First-principles data

* sodium-substituted zincblende ZnO with a cation-site dopant fraction of 4.17% balanced by vacancies at 2.08% of the oxygen positions, cell and ions relaxed to zero stress, single Zn<sub>46</sub>Na<sub>2</sub>O<sub>47</sub> SQS cell: r2SCAN+rVV10 (remark: not checked against measurements) total energy difference with respect to the wurtzite phase 19.3 meV per formula unit
* rock salt ZnO with Na on 8.33% of the cation sites and Sc on 8.33% of the cation sites, stress-free, one quasi-random Zn40Na4Sc4O48 cell: HSE06 on r2SCAN+rVV10 geometries (remark: the same calculation in r2SCAN+rVV10 missed its lab check) total energy difference with respect to the wurtzite phase 131.4 meV per formula unit
* layered hexagonal AlN co-doped with 16.7 cat% In and 16.7 cat% La, held flat, cell and ions relaxed to zero stress, single Al<sub>32</sub>In<sub>8</sub>La<sub>8</sub>N<sub>48</sub> SQS cell: r²SCAN (remark: not checked against measurements) total energy difference with respect to the wurtzite phase 328.7 meV per formula unit
* zinc blende ZnO co-doped with 4.17% Na and 4.17% Ga on the cation sites, cell and ions relaxed to zero stress, single Zn<sub>44</sub>Na<sub>2</sub>Ga<sub>2</sub>O<sub>48</sub> SQS cell: LDA (remark: not checked against measurements) total energy difference with respect to the wurtzite phase 23.6 meV per formula unit